First-principles data

[PET-MAD-S 1.6 (machine-learned potential)] LaAgN [P4/nmm] (remark: without LO-TO splitting): highest phonon wavenumber at q = 0 (without LO–TO splitting) = 386 cm-1
[GGA-PBEsol] NaCsSeF₆ [P312] (remark: without LO-TO splitting): highest phonon wavenumber at q = 0 (without LO–TO splitting) = 518 cm-1